Simulation summary

- alpha-silicon nitride: RPBE electron effective mass m* 0.68 m_e [experiment: Si3N4 (amorphous): electron mass 0.5 m_e (film, approximate value)]
- rhombohedral GaInO₃ in R-3c, no. 167: PBE ΔH_f -1.58 eV/atom
- trigonal BAlAsSb in P3m1, no. 156, at 4 GPa: RPBE DOS near E_F (about ±0.4 eV) 0.067 states/eV per atom
- monoclinic Sn₂Ge₂SeS₂Te in Pm, no. 6: LDA electron effective mass m* 0.45 m_e
- TaNbO4 in I41md: PET-OMat-S (machine-learned potential) (remark: without LO-TO splitting) highest Γ-point phonon frequency 715 cm⁻¹
- tetragonal TaSbV₂O₁₀ in P4, no. 75: PBEsol (remark: doubtful) hole conductivity effective mass (directional harmonic mean) 1.937 m_e
- NaInTe2 in I4/mcm, at 2 GPa: PBEsol+D3(BJ) computed band-gap energy 0.55 eV
- GeTaCSn in P3m1: r²SCAN DOS near E_F (about ±0.2 eV) 0.604 states/eV per atom
- orthorhombic Pb₃F₅I in Cmc2₁, no. 36: r²SCAN maximum first-shell bond length around lead 2.999 Å
- zinc-blende cadmium telluride in F-43m, no. 216, -1% biaxial strain in the (110) plane: PBEsol strain energy per atom 1.620 meV per atom, average in-plane normal stress (+ tensile, − compressive) -0.655 GPa
- monoclinic PbAu₂S₃ in Cc, no. 9, +0.5% uniaxial strain along [010]: PBE electron effective mass m* 0.34 m_e
- orthorhombic Ga₂MnTa in Cmmm, no. 65: AM05 DOS near E_F (about ±0.2 eV) 0.574 states/eV per atom, spin polarization around the Fermi energy 8.10 %, largest atomic spin magnetic moment 2.601 μ_B
- rhombohedral GaMn₃Li₂O₈ in R-3m, no. 166, at 16 GPa: PBEsol DOS near E_F (about ±0.4 eV) 0.200 states/eV per atom, spin polarization around the Fermi energy -99.72 %, largest atomic spin magnetic moment 2.463 μ_B
- rhombohedral HZO in R-3m, no. 166, at 6 GPa: PBEsol a-axis lattice constant 3.546 Å, cell parameter along the c axis 17.37 Å, ρ 8.789 g/cm³, nearest-neighbor distance averaged over all atoms 2.167 Å, minimum first-shell distance around O 2.163 Å, maximum first-shell bond length around oxygen 2.180 Å
- Li2TiSiO5 in P4/nmm, +1.5% biaxial strain in the (001) plane: PBE hole conductivity effective mass (directional harmonic mean) 1.506 m_e, strain energy per atom 2.839 meV per atom, average in-plane normal stress (+ tensile, − compressive) 2.824 GPa
- germanium selenide, isolated sheet, +1.6% biaxial strain in its plane: PBEsol ionization potential (IP) 4.56 eV